1. H/Ge(110) at a coverage of one H on every top-layer Ge atom, etch step (*Ge)(*GeH)2Ge(OH) + H2O(g) + NH3(g) → (*Ge)(*GeH)Ge(OH)2 + *GeH2 + NH3(g) (H2O breaking the Ge-Ge chain bond, with NH3 as the proton's relay), 1.36 nm² cell: HSE06-D3(BJ)//r2SCAN+rVV10 (remark: its k-points omit Γ, so the gap may be too wide) computed electronic gap of the starting thin slab model, counting surface states 2.47 eV, energy of the highest occupied state of the initial slab, referenced to vacuum -5.30 eV, lowest unoccupied level of the slab relative to the vacuum level before reaction -2.84 eV, computed thin-slab band gap including surface states at the transition state 2.34 eV, computed electronic band gap of the thin slab model at the end of the step, including surface states, with any evolved gas removed 2.40 eV, E_HOMO of the reacted slab (E_vac = 0, any gas product removed) -5.28 eV
2. AlH(CH3)Cl* on Al-terminated NiAl(100): optB88-vdW//rev-vdW-DF2 (remark: the same calculation in rev-vdW-DF2 missed its lab check on binding energies) Gibbs adsorption energy within the harmonic approximation at 200 °C and 10 Pa -1.21 eV, Gibbs adsorption energy within the harmonic approximation at 300 °C and 10 Pa -0.95 eV, Gibbs adsorption energy within the harmonic approximation at 400 °C and 10 Pa -0.68 eV
3. the gas-phase reaction In(CF3)Cl2 → InCl2 + CF3: a collision-limit estimate on ωB97M-V//PBE0-D3(BJ) (remark: not checked against measurements) log₁₀ of the upper-bound high-pressure-limit rate coefficient in s⁻¹ at 200 °C -7.2, log₁₀ of the upper-bound high-pressure-limit rate coefficient in s⁻¹ at 300 °C -2.7, log₁₀ of the upper-bound high-pressure-limit rate coefficient in s⁻¹ at 400 °C 0.5
4. rock-salt MgO with 1 Ge for Mg and 1 Mg vacancy in 16 formula units, lowest arrangement found, stress-free, space group I4/mmm: DFT (PBEsol) (remark: not checked against measurements) computed electronic band gap 4.08 eV
5. tetragonal zinc orthostannate (Zn2SnO4) (P4122), Pd substitutional on Zn (Pd_Zn), on the 4a site with 6 O neighbours at a mean 2.13 Å: DFT (r2SCAN) (remark: the spin is unsure) no. of unpaired electrons for defect charge +2 0.0, no. of unpaired electrons for defect charge +1 1, no. of unpaired electrons for defect charge 0 0.0, Pd local moment for q = +1 (PAW sphere) 0.60 Bohr magnetons
6. (010)-oriented monoclinic ZrO2 between two (001)-oriented TiN electrodes with O added at an areal density of 5.5 nm⁻², Ti atom (bonded to 1 O at 1.96 Å, 5 N at 2.02 to 2.35 Å and 1 F at 2.08 Å; bonded to the added F; in the electrode's outer plane) at F on O's site (2.0 Å into the monoclinic ZrO2(010) from the electrode's outer plane) in a stack: PBEsol ΔSCF on r2SCAN geometries (remark: atoms' shifts narrowly missed their lab check; one small model of the interface) Ti 2p3/2 BE (vs. E_F, calibrated to one measured line) 456.52 eV, Ti 2p core-level shift (CLS) referenced to the mean binding energy within the electrode in the absence of the defect 1.03 eV, initial-state part of ΔE_B(Ti 2p) w.r.t. the mean E_B of interior electrode sites with the defect absent 1.13 eV, contribution of final-state effects to the titanium 2p XPS shift from the mean peak position inside the electrode of the defect-free system -0.10 eV
7. amorphous HfO2, reaction Hf-O + H2S → Hf-SH + H-O of one molecule with one Hf-O bond, at one 2.01 Å bond picked as typical, with the attacked Hf bonded to 5 O, and the leaving O to 3 Hf at angles of 104° and 137° to the bond: transition-state theory on r2SCAN+rVV10 (remark: not checked against measurements; a learned potential made the glass; other bonds change too; the attacked bond doesn't fully break; no tunnelling or back reaction) common logarithm of the preexponential factor A in s⁻¹ (T = 25 °C, zero-point contribution included) 14.2, common logarithm of the preexponential factor A in s⁻¹ (T = 400 °C, zero-point contribution included) 13.5, common logarithm of the preexponential factor A in s⁻¹ (T = 900 °C, zero-point contribution included) 13.3
8. O vacancy near the interface of orthorhombic HfO2(100) on amorphous SiO2, 0.3 Å into the orthorhombic HfO2 from interface 1, at a site bonded to 2 Hf + 1 Si: hybrid DFT (HSE06) (remark: one site in one model; a metastable level; includes a wider rearrangement of the stack; this method missed its lab check) (+1/0) charge transition level above the a-SiO2 VBM 3.42 eV, thermodynamic transition level (+1/0), energy below the conduction band minimum of amorphous SiO2 4.05 eV